{"formula": "hexagonal LaZnSi", "sg": "P63/mmc", "case": "Ge_Si center, on 1 of 12 sublattice sites", "xc": "vdW-DF3-opt2", "density of states within about 0.4 eV of the Fermi energy [states/eV per atom]": 0.614}
{"formula": "monoclinic Mn2Co2Ni5", "sg": "C2/m", "xc": "LAK", "density of states within about 0.4 eV of the Fermi energy [states/eV per atom]": 0.633, "spin polarization P close to the Fermi level [%]": -59.99, "maximum site-projected spin moment [μ_B]": 3.671}
{"formula": "tetragonal TiVGe", "sg": "P4/nmm", "case": "Si_Ge center, on 1 of 8 sublattice sites", "xc": "GGA-PBEsol", "density of states within about 0.4 eV of the Fermi energy [states/eV per atom]": 0.593}
{"formula": "hexagonal YbCu2", "sg": "P63/mmc", "xc": "r2SCAN+rVV10", "remark": "doubtful: the average over energy may be far from the value at the Fermi level itself, and can even change the other way", "density of states within about 0.4 eV of the Fermi energy [states/eV per atom]": 2.647}
{"formula": "trigonal TiNi2Si6", "sg": "P-3m1", "case": "Hf_Ti center, on 1 of 4 sublattice sites", "xc": "HSE", "density of states within about 0.4 eV of the Fermi energy [states/eV per atom]": 0.282}
{"formula": "delafossite PdCoO2", "case": "Au_Co center, on 1 of 7 sublattice sites", "xc": "optB88-vdW", "density of states within about 0.4 eV of the Fermi energy [states/eV per atom]": 0.468}
{"formula": "cubic TaRuCoZn", "sg": "F-43m", "case": "Pt_Ru center, on 1 of 8 sublattice sites", "xc": "r²SCAN", "density of states within about 0.4 eV of the Fermi energy [states/eV per atom]": 0.424}
{"formula": "orthorhombic Rh2AgZn3", "sg": "Cmmm", "case": "neutral Ag_Zn center (14-fold site), 24 atoms per supercell", "xc": "DFT-LDA", "density of states within about 0.4 eV of the Fermi energy [states/eV per atom]": 0.265}
{"formula": "trigonal HfZr2TiN4", "sg": "P3m1", "xc": "WC", "density of states within about 0.4 eV of the Fermi energy [states/eV per atom]": 0.295}
{"formula": "hexagonal SrMg3Ag2", "sg": "P6/mmm", "xc": "HISS", "density of states within about 0.4 eV of the Fermi energy [states/eV per atom]": 0.430}
{"formula": "orthorhombic TaIr", "sg": "Pmma", "case": "Cu_Ir center (site 1 of 2), on 1 of 12 sublattice sites", "xc": "r²SCAN", "density of states within about 0.4 eV of the Fermi energy [states/eV per atom]": 0.727}
{"formula": "tetragonal Sr2Pd", "sg": "I4/mmm", "case": "Au_Pd center, on 1 of 9 sublattice sites", "xc": "r2SCAN+SOC", "density of states within about 0.4 eV of the Fermi energy [states/eV per atom]": 0.618}